{"compound": "boron-containing Σ = 3 (112)[1-10] symmetrical tilt boundary in face-centred cubic Ir", "system": "solute coverage 1.38 atoms/nm²", "method": "RPBE", "remark": "the same calculation in r2SCAN missed its lab check", "segregation energy from its most stable site in bulk Ir (negative if bound) (most stable site) [eV]": -1.45}